Crystal, System, Theory, Remark, Standard deviation over sites at the top of the valence band of the formation energy (charge +2) [eV]
self-trapped holes (a peroxide at charge +2) in amorphous InGaZnO4 (cooled at 3 K/ps), "Fermi level at the conduction band minimum, against the perfect film", HISS, "a learned potential made the glass; not checked against measurements, and a related check on crystals missed", 0.36
peroxide defect (q = +2) formed by hole self-trapping in amorphous In-Zn oxide with In:Zn = 2:1, "Fermi level at the conduction band minimum, against the perfect film", HSE06, "a learned potential made the glass; not checked against measurements, and a related check on crystals missed", 0.22